- LiGa2NbO6 in C2/c: r2SCAN average QTAIM charge of Li 0.91 e, average QTAIM charge of Ga 1.96 e, average QTAIM charge of Nb 2.90 e, average QTAIM charge of O -1.29 e
- CeNBr in No. 129: r2SCAN+rVV10 average QTAIM charge of Ce 2.07 e, average QTAIM charge of N -1.39 e, average QTAIM charge of Br -0.68 e
- Tl4PuS4 in No. 12: r2SCAN+rVV10 average QTAIM charge of Tl 0.54 e, average QTAIM charge of Pu 1.94 e, average QTAIM charge of S -1.03 e
- BaSrPd4Sn2 in No. 187: r2SCAN average QTAIM charge of Ba 1.30 e, average QTAIM charge of Sr 1.43 e, average QTAIM charge of Pd -0.74 e, average QTAIM charge of Sn 0.11 e
- Y5AuSe4 in No. 87: r2SCAN average QTAIM charge of Y 1.75 e, average QTAIM charge of Au -2.43 e, average QTAIM charge of Se -1.58 e
- Sc2Rh in No. 140: r2SCAN average QTAIM charge of Sc 1.24 e, average QTAIM charge of Rh -2.49 e
- Mn2Fe3 in No. 123: r2SCAN average QTAIM charge of Mn 0.21 e, average QTAIM charge of Fe -0.14 e
- Sc6ZrIn in No. 123: r2SCAN average QTAIM charge of Sc 0.79 e, average QTAIM charge of Zr -2.44 e, average QTAIM charge of In -2.31 e